When random substitution of nitrogen by chlorine in HfN in Fm-3m, No. 225 (c = 12.0/100 per lattice site, or 24% relative to N sites only) is calculated with DFT (PBEsol) (remark: the lattice partly rebuilt itself on relaxing; a cell changed shape, which a film might not allow; not fully relaxed), the root-mean-square displacement of the atoms from their lattice sites is 0.34 Å and the largest principal strain against the perfect crystal at equal volume (in any cell, uncertain by up to 2 points) is 8.9 %.
When random substitution of aluminum by iridium in IrAl in Pm-3m, No. 221 (c = 2.8/100 per lattice site, or 6% relative to Al sites only) is calculated with DFT (PBEsol) (remark: a cell changed shape, which a film might not allow), the root-mean-square displacement of the atoms from their lattice sites is 0.13 Å and the largest principal strain against the perfect crystal at equal volume (in any cell, uncertain by up to 2 points) is 3.8 %.